Computed values

formula, functional, valence offset (film less substrate) [eV], conduction offset (film less substrate) [eV]
Pm-3m RbCaF3(100) on P42/mnm MnO2(100), r2SCAN+rVV10 with HSE06 band edges, -1.45, 5.50
Na2Se(110)/CuGaS2(101) heterojunction, r2SCAN+rVV10 with HSE06 band edges, -0.915, -0.152